KNiBr3 (space group P63/mmc); r2SCAN+U+rVV10 shifted to the HSE06 gap; refractive index at 589 nm (across c): 1.93; refractive index at 589 nm (along c): 1.95
tetragonal Mn₂NiSi (space group I-4m2, no. 119); r2SCAN meta-GGA; unscreened plasma energy of free electrons: 2.92 eV; least unscreened plasma energy over polarisations: 2.77 eV; lowest plasmon: 18.48 eV; sunlight absorbed by an opaque piece: 46 %; daylight through a 10 nm film: 22 %; width of hyperbolic range: 0.00 eV
hexagonal Y₃ZnAl₃Ge₂ (space group P-62m, no. 189); r2SCAN meta-GGA; states at the Fermi level: 0.34 per eV per atom
hexagonal Hf₂Ta₃Ru (space group P6₃/mmc, no. 194); r2SCAN meta-GGA; interband ε2 (3 eV): 14; interband ε2 (5 eV): 9.6
hexagonal Laves phase ReBe₂; r2SCAN meta-GGA; interband ε2 (0.5 eV): 63; interband ε2 (0.75 eV): 41; interband ε2 (1 eV): 37; interband ε2 (1.25 eV): 31; interband ε2 (1.5 eV): 32; interband ε2 (2 eV): 25
tetragonal ScNi₂Al₅ (space group I4/mmm, no. 139); r2SCAN meta-GGA; unscreened plasma energy of free electrons: 5.22 eV; least unscreened plasma energy over polarisations: 4.02 eV; lowest plasmon: 16.63 eV; sunlight absorbed by an opaque piece: 41 %; daylight through a 10 nm film: 25 %; width of hyperbolic range: 0.00 eV
melilite-type Ho₂Be₂SiO₇; r2SCAN meta-GGA; hole mass (in the ab plane): 6.8 m_e; hole mass (along c): 6.1 m_e
tetragonal ScRh₂Al (space group P4/mmm, no. 123); r2SCAN meta-GGA; field gradient Vzz (Sc): 0.62 ×10²¹ V/m²; field gradient's asymmetry (Sc): 0.00; quadrupole coupling size (Sc): 3.31 MHz; highest NQR line (Sc): 0.709 MHz; field gradient Vzz (Rh): -6.07 ×10²¹ V/m²; field gradient's asymmetry (Rh): 0.46
VMn3Co4 (space group I4/mmm); r2SCAN meta-GGA; log moment slope with log volume: 0.83; hydrostatic bulk modulus: 177 GPa
Heusler ScNi2Sn (space group Fm-3m); r2SCAN meta-GGA (remark: metallic, and in good metals electrons carry most of the heat); electronic thermal conductivity by Wiedemann Franz at 300 K: 17 W/(m K); bulk over shear modulus: 2.41; longitudinal sound speed: 5.31 km/s; transverse sound speed: 2.75 km/s; mean sound speed: 3.07 km/s; Debye temperature: 371 K; minimum lattice thermal conductivity: 0.99 W/(m K)
rhombohedral FeCuSb (space group R3m, no. 160); HSE06 hybrid DFT; calculated band gap: 0.00 eV
tetragonal Sr₅Si₃F (space group I4/mcm, no. 140); r2SCAN meta-GGA; magnetisation: 0.044 T; spin polarisation at Fermi level: -67 %
tetragonal Ca₅AuGa₄ (space group P4/mmm, no. 123); r2SCAN meta-GGA; volume: 24.1 Å³ per atom
cubic Tl₂YPuO₆ (space group Fm-3m, no. 225); r2SCAN meta-GGA; magnetic moment: 0.00 μB per atom
triclinic Fe₄Te₃Se (space group P1, no. 1); r2SCAN+rVV10; mean Bader charge (Fe): 0.56 e; mean Bader charge (Te): -0.49 e; mean Bader charge (Se): -0.78 e
tetragonal Sr₂PdAu₇ (space group P-4m2, no. 115); r2SCAN meta-GGA; nearest neighbours (Au–Au): 2.66 Å; nearest neighbours (Pd–Au): 2.77 Å; nearest neighbours (Sr–Au): 3.19 Å
tetragonal Y₂Pd₉Pt (space group P4/mmm, no. 123); r2SCAN meta-GGA; interband ε2 (3 eV): 20; interband ε2 (5 eV): 8.0
tetragonal Ho₅Ga₃ (space group P4/ncc, no. 130); r2SCAN meta-GGA; mean Bader basin volume (Ho): 20.9 Å³; mean Bader basin volume (Ga): 31.7 Å³
RbLiCmO3 (space group Cmcm); r2SCAN meta-GGA; states at the Fermi level: 0.24 per eV per atom
monoclinic Ba₂LaIn₂Sb₄ (space group C2/m, no. 12); r2SCAN+rVV10; interband ε2 (3 eV): 16; interband ε2 (5 eV): 8.2
Ba6Bi3As (space group P21/c); HSE06 hybrid DFT; calculated least direct gap: 0.96 eV; calculated band gap with spin-orbit coupling: 0.64 eV; calculated least direct gap with spin-orbit coupling: 0.65 eV
Fr2NaCdF6 (space group Fm-3m); r2SCAN meta-GGA; electrons per atom (filled shells, Cd 4d): 9.8; band centre from the Fermi level (filled shells, Cd 4d): -5.69 eV; electrons per atom (filled shells, F 2p): 5.7; band centre from the Fermi level (filled shells, F 2p): -1.40 eV
orthorhombic Sr₂Rh₅B₄ (space group Fmmm, no. 69); r2SCAN meta-GGA; mean Bader basin volume (Sr): 16.6 Å³; mean Bader basin volume (Rh): 17.3 Å³; mean Bader basin volume (B): 9.3 Å³
orthorhombic C₁₁H₁₀N₄O (space group Aea2, no. 41); r2SCAN+SOC; valence spin splitting: 0.00 meV; conduction spin splitting: 0.00 meV